Computed values

cubic zinc-blende AlN with 8.33% of the cations substituted by Li and 8.33% by V, no applied stress, one SQS realization with cell contents Al40Li4V4N48 by LDA (remark: not checked against measurements; an electronic state is unsure) => a-axis lattice parameter 4.357 angstrom